Task: estimate the rev-vdW-DF2 result for the SiHC(CH3)(NCH3)2 adsorbate on Co(0001) (remark: some starts fell apart, so it may be short-lived).
Answer: Bader charge on the adsorbate (net) -0.63 e, adsorption-induced work function shift Δφ for a surface area of 0.85 nm² per adsorbate -1.38 eV and maximum harmonic vibrational wavenumber of the adsorbate 3012 cm⁻¹

Task: estimate the PBEsol ΔSCF on r2SCAN+rVV10 geometries result for a surface Al atom (bonded to F and 4 O, and to N of the adsorbate; 1.7 Å below the adsorbate-free surface's top heavy atom) beside intact adsorbed N2H4 on amorphous Al2O3 with a surface fluorine density of 7.2 nm⁻² (surface coverage 0.90 nm⁻²) (remark: its lab check passed, but had no case like this; one small patch, and a learned potential made the glass; the surface is metastable, as it has a lower form).
Answer: Al 2p3/2 relative binding energy (substrate line set to zero) 0.45 eV